Calculated properties

Q: What does r2SCAN meta-GGA give for Y2CuGe2O8 [Cm]?
A: The formation energy relative to the convex hull is 9 meV per atom, the E_coh is 5.80 eV/atom and the density is 5.52 g cm⁻³.

Task: estimate the r2SCAN+rVV10 result for Cs2TaBr2Cl4 [I4/mmm].
Answer: formation energy relative to the convex hull 0.0 meV per atom, E_coh 3.90 eV/atom, density 4.42 g cm⁻³ and formation energy E_f calculated with spin–orbit coupling (SOC) -1.886 eV/atom